Computed values

ZnHg3Ge2Te8 in C2 | optB88-vdW (remark: doubtful: it includes the strain energy of another functional's geometry) | energy relative to the composition-weighted average of Hg2GeTe4 and Zn2GeTe4 in their I-4 forms: 8.228 meV/atom